With DFT-r2SCAN, we obtain for Seᵢ[0] in Ir₃Te₄Se₄ (space group #2) (33-atom cell) a near-Fermi-level density of states (DOS, window half-width ≈ 0.4 eV) of 0.429 states/eV per atom.

With DFT-PBE, we obtain for a (001)-oriented surface of anatase-type ZrO₂ (8.1 Å film) an E_surf of 1.10 J/m^2. As measured, ZrO2 (phase not stated) has a mean surface energy of 0.6 J/m².

With DFT-PBE, we obtain for Te_As in ordered AlSb₀.₅As₀.₅ (space group #115) (1 in 8) an energy of substitution of 0.97 eV.

With DFT-PBEsol, we obtain for a free-standing 2D crystal of Ge₃H an electron affinity (EA) of 3.98 eV.